Crystal & Symmetry & System & Functional & Remark & Lowest principal value of the saddle's elastic dipole less the ground state's orientation average (positive if it expands the crystal) [eV] & Middle principal value of the saddle's elastic dipole less the ground state's orientation average (positive if it expands the crystal) [eV] & Highest principal value of the saddle's elastic dipole less the ground state's orientation average (positive if it expands the crystal) [eV] \\
\hline
MgO & Fm-3m & Zn migration by the interstitial mechanism, path: the lowest for long-range travel, charge +2 & DFT (PBEsol) & not checked against measurements & -14.7 & 5.4 & 11.0 \\
wurtzite aluminum nitride & - & Co interstitial migration, path: the lowest for long-range travel within one plane, charge +1 & DFT (PBEsol) & the supercell may bias an open shell's anisotropy; not checked against measurements & 3.0 & 3.6 & 17.4 \\
fcc iridium & - & H interstitial migration, path: the lowest for long-range travel & DFT (PBEsol) & this method missed its lab check & -1.1 & 4.6 & 4.6 \\
ordered Hf$_{0.5}$Zr$_{0.5}$O$_{2}$ & Pc, monoclinic & H interstitial migration, an ordered alloy, path: the lowest for long-range travel along one line, charge -1 & DFT (r2SCAN) & a rival form or path lies close; not checked against measurements & -14.0 & -2.3 & 7.5 \\
monoclinic HfO2 & P21/c & H migration by the interstitial mechanism, path: the lowest for long-range travel within one plane, charge +1 & DFT (r2SCAN) & a rival form or path lies close; not checked against measurements & -4.0 & 1.7 & 6.6 \\
C54 TiSi2 & Fddd & Sn migration by the vacancy mechanism, path: the lowest for long-range travel along one line, on Ti's site, paired with a vacancy of Ti & DFT (PBEsol) & a rival form or path lies close; not checked against measurements & -1.0 & 8.5 & 16.7 \\
beta-Si3N4 & P63/m & Mn migration by the interstitial mechanism, path: the lowest for long-range travel along one line, charge 0 & DFT (PBEsol) & the supercell may bias an open shell's anisotropy; not checked against measurements & -1.7 & 1.0 & 4.0 \\
hexagonal lanthana & P-3m1, trigonal & vacancy-mediated Y diffusion on the La sublattice, path: the lowest for long-range travel within one plane, charge -3 & DFT (r2SCAN) & a rival form or path lies close; an unconfirmed saddle; not checked against measurements & -1.2 & 0.9 & 9.1 \\